Calculated properties

lanthanum vanadium silver oxide (LaV$_{4}$Ag$_{3}$O$_{12}$) (No. 12); r²SCAN; net magnetic moment μ 0.0 Bohr magnetons per atom
GeSiO$_{4}$ (No. 65), +3% uniaxial strain along [010], other dimensions held; rigid-ion Morse (force field) (remark: without LO-TO splitting); highest-frequency Γ mode without LO–TO splitting 967 1/cm